orthorhombic Sn2TeSe (Pmc21, orthorhombic); hybrid DFT (HSE06); computed least direct gap 1.10 eV; computed band gap with spin-orbit coupling 0.73 eV; computed least direct gap with spin-orbit coupling 0.97 eV
tetragonal Tl6SI4 (P4/mnc, tetragonal); r²SCAN+rVV10; field gradient Vzz (S) 1.65 ×10²¹ V/m²; field gradient's asymmetry (S) 0.00; quadrupole coupling size (S) 2.77 MHz; highest NQR line (S) 1.38 MHz; field gradient Vzz (I) 6.38 ×10²¹ V/m²; field gradient's asymmetry (I) 0.41